First-principles data

DFT (r2SCAN) predicts that YPd₃Au₄ in Immm, No. 71 has an elastic constant (C11) of 176 GPa, an elastic constant (C12) of 131 GPa, an elastic constant (C13) of 126 GPa, an elastic constant (C22) of 179 GPa, an elastic constant (C23) of 124 GPa and an elastic constant (C33) of 184 GPa.